PBE gives substitutional Zn on the Al site in TaOs2Al (Fm-3m) (1 in 8) (remark: doubtful: it includes the strain energy of another functional's geometry) a substitutional energy of 1.54 eV. PBE predicts that a neutral Sb-on-P antisite in In3PSb2 (P3m1) (24-atom cell) has a DOS near EF (about ±0.4 eV) of 0.065 states/eV per atom. WC gives a (11-20)-oriented surface of SrGa2H2 (P-3m1) (6.7 Å film) (remark: doubtful) a DOS near EF (about ±0.2 eV) of 0.502 states/eV per atom. PBE0@PBE gives a (001)-oriented surface of La2CdSnO6 (P2_1/c) (9.0 Å film) an ionization potential of 6.97 eV. AM05 gives Pd2SiGe (Pmc2_1) (remark: doubtful: it includes the strain energy of another functional's geometry) a formation enthalpy of -0.52 eV/atom. PBE predicts that a (100)-oriented surface of CsCNO (Pnma) (7.8 Å film) (remark: doubtful: it includes the strain energy of another functional's geometry) has a surface energy σ of 0.11 J m-2. PBEsol gives a neutral As vacancy (site 2 of 3) in In3Al2P2As3 (Cm) (30-atom cell) a theoretical HOMO-LUMO gap of 0.000 eV. PBEsol predicts that a neutral Mg vacancy in Mg2Sc (P6_3/mmc) (24-atom cell) has a DOS near EF (about ±0.4 eV) of 1.084 states/eV per atom. PBE+D3(BJ) predicts that a two-dimensional (2D) nanosheet of alpha-SnO (P4/nmm) (3 layers) has an electron affinity χ of 3.83 eV. In the lab, SnO (P4/nmm) shows an electron affinity of 3.8 eV (printed film about 4 nm thick, UPS). PBE gives Nb2Br5Cl3 (Cm) (remark: doubtful: it includes the strain energy of another functional's geometry) a formation enthalpy of -1.14 eV/atom. PBE predicts that a neutral Sc vacancy in ScLiSn (F-43m) (24-atom cell, from the pure elements) has a formation energy E_f of 0.65 eV. HSE06 gives a (110)-oriented surface of TiO2(B) (10.7 Å film) a theoretical bandgap energy of 4.34 eV. In experiments on TiO2 (TiO2 (B), C2/m), the band gap is 3.0 eV (n-type).